Simulation summary

Ba2Sr6RhIr (Fm-3m) by DFT (r2SCAN) → modulus of the Ba atomic spin moment with SO coupling 0.26 μ_B, modulus of the Rh atomic spin moment with SO coupling 0.21 μ_B, total spin moment (SOC included) 2.46 μB per formula unit
Sr2RhIrO8 (P-1) by DFT (r2SCAN) → modulus of the Rh atomic spin moment with SO coupling 0.81 μ_B
Mg2Ir3Sn (R-3m) by DFT (r2SCAN) → modulus of the Ir atomic spin moment with SO coupling 0.20 μ_B, total spin moment (SOC included) 0.62 μB per formula unit
trigonal lanthanum titanium osmium oxide LaTiOsO6 (P312, trigonal) by DFT (r2SCAN) → modulus of the Os atomic spin moment with SO coupling 1.34 μ_B